Simulation summary

rev-vdW-DF2 predicts that a pseudomorphic Ni overlayer on clean TiC(100) (remark: the same calculation in r2SCAN+rVV10 missed its lab check on wetting; the program warned about an electronic state) has a binding energy per atom of the first monolayer relative to free atoms (positive = bound) of 4.18 eV.

PBEsol gives Nb grown pseudomorphically on V(100) (remark: the same calculation in r2SCAN+rVV10 missed its lab check on wetting; the program warned about an electronic state) a binding energy per atom of the first monolayer relative to free atoms (positive = bound) of 7.80 eV.

r2SCAN+rVV10 in VASP predicts that Nb grown pseudomorphically on Rh(110) (remark: this method missed its lab check on wetting; the slab's magnetism may be an artefact) has a binding energy per atom of the first monolayer relative to free atoms (positive = bound) of 7.45 eV.

PBEsol predicts that an epitaxial Pb film lattice-matched in plane to single-layer MoS₂ (remark: the same calculation in r2SCAN+rVV10 missed its lab check on wetting; the program warned about an electronic state) has a binding energy per atom of the first monolayer relative to free atoms (positive = bound) of 2.79 eV.

r2SCAN+rVV10 gives Pd grown pseudomorphically on Ag(110) (remark: this method missed its lab check on wetting) a binding energy per atom of the first monolayer relative to free atoms (positive = bound) of 4.17 eV and an energy per atom to bury the first monolayer beneath the top substrate layer of -0.37 eV.

PBEsol predicts that pseudomorphic Nb on bare cubic TaN(100) (remark: the same calculation in r2SCAN+rVV10 missed its lab check on wetting; the program warned about an electronic state; depends on the slab's thickness, as the crystal is unstable; a soft, vacancy-free slab, unlike the real crystal; the slab's layers can slide, which moves energies by 0.2 eV) has a binding energy per atom of the first monolayer relative to free atoms (positive = bound) of 7.28 eV.

rev-vdW-DF2 predicts that a pseudomorphic Pt overlayer on clean TiC(100) (remark: the same calculation in r2SCAN+rVV10 missed its lab check on wetting; the program warned about an electronic state) has a binding energy per atom of the first monolayer relative to free atoms (positive = bound) of 5.66 eV.

rev-vdW-DF2 predicts that V grown pseudomorphically on Al(100) (remark: the same calculation in r2SCAN+rVV10 missed its lab check on wetting; the program warned about an electronic state) has a binding energy per atom of the first monolayer relative to free atoms (positive = bound) of 4.56 eV.

PBEsol predicts that Pt grown pseudomorphically on Nb(110) (remark: the same calculation in r2SCAN+rVV10 missed its lab check on wetting; the program warned about an electronic state) has a binding energy per atom of the first monolayer relative to free atoms (positive = bound) of 7.44 eV.

rev-vdW-DF2 gives Nb grown pseudomorphically on W(100) (remark: the same calculation in r2SCAN+rVV10 missed its lab check on wetting; the program warned about an electronic state) a binding energy per atom of the first monolayer relative to free atoms (positive = bound) of 8.17 eV.

rev-vdW-DF2 predicts that pseudomorphic Pb on monolayer WSe2 (remark: the same calculation in r2SCAN+rVV10 missed its lab check on wetting; the program warned about an electronic state) has a binding energy per atom of the first monolayer relative to free atoms (positive = bound) of 2.68 eV.

RPBE gives Pd grown pseudomorphically on Rh(110) (remark: the same calculation in r2SCAN+rVV10 missed its lab check on wetting) a binding energy per atom of the first monolayer relative to free atoms (positive = bound) of 3.45 eV and an energy per atom to bury the first monolayer beneath the top substrate layer of 0.60 eV.

rev-vdW-DF2 predicts that V grown pseudomorphically on Pt(111) (remark: the same calculation in r2SCAN+rVV10 missed its lab check on wetting; the program warned about an electronic state) has a binding energy per atom of the first monolayer relative to free atoms (positive = bound) of 5.55 eV.